First-principles data

Q: What does BLYP give for a neutral Zn-on-Se antisite (site 1 of 2) in Cd5ZnS4Se2 (P3m1) (36-atom cell, from the pure elements) (remark: doubtful: it includes the strain energy of another functional's geometry)?
A: The formation enthalpy is 2.8 eV.

Q: What does r²SCAN+rVV10 give for a (100)-oriented Ag₂HgSI₂ surface (Cmc2₁) (film thickness 20.3 Å)?
A: The calculated min. direct gap is 1.840 eV.

Q: What does PBEsol give for strontium platinum indium antimonide (SrPt₂InSb) (P2₁/m)?
A: The DOS near EF (about ±0.2 eV) is 0.514 states/eV per atom.

Task: estimate the HSE06+D3 result for hafnium zirconium tin sulfide (HfZrSnS₆) (R3).
Answer: calculated min. direct gap 1.957 eV

Task: estimate the rVV10 result for a neutral I monovacancy (V_I) (site 2 of 2) in MoTlOI₄ (P1) (28-site supercell) (remark: not the ground state; doubtful: the moment doesn't fit the electron count, so bands are partly filled on this k-mesh).
Answer: total spin magnetic moment of the cell 4.75 μB and largest on-site spin moment 0.830 μB

Q: What does PET-OMat-S (machine-learned potential) give for Pb4SnSeTe4 (I4mm) (remark: without LO-TO splitting)?
A: The ω_max(Γ) is 130 cm-1.

Q: What does optB88-vdW give for a neutral N interstitial (Nᵢ) in La₄B₂N₅ (C2/m) (33-atom supercell, referenced to the pure elements) (remark: doubtful: it includes the strain energy of another functional's geometry)?
A: The formation enthalpy is 0.6 eV.

Q: What does BLYP give for intermetallic MgRhNiIn (F4̄3m) (remark: doubtful: it includes the strain energy of another functional's geometry)?
A: The formation energy per atom is -0.3 eV/atom.

Q: What does HSE06 give for Y2FeC2 (C2/m) (remark: doubtful: it includes the strain energy of another functional's geometry)?
A: The formation energy per atom is -0.2 eV/atom.

Task: estimate the PBEsol result for a (100)-oriented La₂Sc₂Ge₂N surface (I4/mmm) (film thickness 8.7 Å).
Answer: WF 2.9 eV

Task: estimate the PBEsol result for Sb replacing Ru (Sb_Ru) in strontium ruthenium oxide (Sr₃Ru₂O₇) (Ccce) (site fraction 1/8).
Answer: DOS near EF (about ±0.4 eV) 0.402 states/eV per atom, spin polarization near the Fermi level -24.65 %, total spin magnetic moment of the cell 11.66 μB and largest on-site spin moment 1.027 μB

Q: What does r²SCAN+D3(BJ) give for ordered PtS₀.₅Se₀.₇₅Te₀.₇₅ (Cm)?
A: The mean interlayer distance is 10.34 Å.

Task: estimate the PBEsol result for a (101)-oriented intermetallic Zr₄RuRh surface (P4/mmm) (film thickness 15.6 Å).
Answer: surface formation energy 2.1 J m⁻²

Q: What does r2SCAN give for a (001)-oriented intermetallic NbW₆Mo₅ surface (Immm) (film thickness 20.1 Å)?
A: The average nearest-neighbor distance is 2.705 Å, the slab thickness between the outermost nuclei is 17.86 Å and the minimum interatomic distance is 2.651 Å.

Q: What does PBEsol give for Tl replacing Al (Tl_Al) in intermetallic Ag₇Al (Fm3̄m) (site fraction 1/4) (remark: doubtful)?
A: The DOS near EF (about ±0.4 eV) is 0.251 states/eV per atom.

Q: What does r2SCAN give for a (112̄0)-oriented film of scandium tin nitride (Sc₂SnN) (around 10 Å in thickness, indices relative to the ordered structure's axes, outermost Sc exchanged for Lu)?
A: The DOS near EF (about ±0.2 eV) is 0.456 states/eV per atom.